Simulation summary

PBEsol+D3(BJ) predicts that Na$_{3}$BrI$_{2}$ (P1) (ordered, space group P1, 50% unlike pairs) has an electron band mass of 0.37 m₀. r2SCAN+D3(BJ)-ATM gives Al5GaN5As (P1) (-1.2% biaxial strain in the (001) plane) an electron band mass of 0.27 m₀. DFT (LDA) gives Pb4MgSe3Te2 (R-3m) an electron band mass of 0.19 m₀. In the lab, unstrained KTaO3 (perovskite, Pm-3m) shows an electron mass of 0.8 m_e (density-of-states, Seebeck coefficient). DFT-PBEsol predicts that KTaO3 (Pm-3m) (-2% biaxial strain in the (110) plane) has an electron band mass of 0.38 m₀. hybrid DFT (HSE06) predicts that Ba2SeH2 (I4/mmm) (+1.6% uniaxial strain along [100], other dimensions held) has an electron band mass of 0.46 m₀. DFT (LDA) predicts that Zn6SSe4Te (P3m1) has an electron band mass of 0.10 m₀. vdW-DF2 gives Ba$_{3}$ScAlO$_{6}$ (Cmmm) an electron band mass of 0.96 m₀. rev-vdW-DF2 predicts that C$_{10}$H$_{24}$P$_{2}$O$_{4}$ (C2/m) has an electron band mass of 2.16 m₀. rev-vdW-DF2 gives C10HgMn2O10 (P-1) (at 1.5 GPa) (remark: doubtful) an electron band mass of 2.48 m₀. DFT (r2SCAN) predicts that InB2N3 (P63/m) (at 1 GPa) has an electron band mass of 0.30 m₀. DFT (LDA) predicts that boron monoselenide (BSe) (R$\bar{3}$m) (at 1 gigapascals) has an electron band mass of 0.33 m₀. SCC-DFTB+LJ (tight binding) predicts that C$_{30}$H$_{12}$S$_{4}$ (P$\bar{1}$) (remark: doubtful) has an electron band mass of 4.51 m₀. optB88-vdW gives TiSi$_{3}$O$_{8}$ (P2/m) (biaxial ε$_{∥}$ = +1%, (001) plane) (remark: doubtful) an electron band mass of 1.13 m₀. DFT (r2SCAN) gives Ga2Al3BAs6 (Cm) (-1.2% biaxial strain in the (010) plane) an electron band mass of 0.23 m₀. MVS gives LiNbIrTl (F$\bar{4}$3m) (with the lattice vectors of LiNbIrAl) an electron band mass of 0.36 m₀. DFT (LDA) gives C12H36Cl12O6S6Tc3 (P-1) (at 3 GPa) (remark: doubtful) an electron band mass of 4.06 m₀.